Simulation summary

## interstitial O near the interface of amorphous Al2O3 on amorphous In3GaZn2O8, 7.3 Å into the amorphous In3GaZn2O8 from interface 2, bonded to 1 In + 1 O + 1 Zn at charge +2, bonded to 2 In + 2 Zn at charge -2
r2SCAN meta-GGA results
remark: one site in one model; the glass itself may hold the carrier; not converged with the cell's size; the same calculation in HSE06 missed its lab check
Fermi level above the amorphous In3GaZn2O8 VBM at which charge states +2 and 0 have equal formation energy: 0.12 eV

## N on O's site near the interface of amorphous HfO2 on amorphous In3GaZn2O8, 2.6 Å into the amorphous In3GaZn2O8 from interface 1, at a site bonded to 3 In + 1 Zn
HISS results
remark: one site in one model; a metastable level in HSE06; includes a wider rearrangement of the stack; the same calculation in HSE06 missed its lab check
Fermi level above the amorphous In3GaZn2O8 VBM at which charge states +2 and +1 have equal formation energy: 1.99 eV